We ran DFT-r2SCAN on interstitial H in a-InGaZnO4 cooled at a rate of 270 K ps⁻¹ (defect charge -1, H lying 2.39 Å from the closest O and bound to Ga at 1.80 Å and to Zn at 1.80 and 1.97 Å) (remark: a learned potential made the glass; this method's wavenumbers just missed their lab check) and found that its highest harmonic wavenumber of H is 1471 cm-1 and its Bader charge of H is -0.50 e.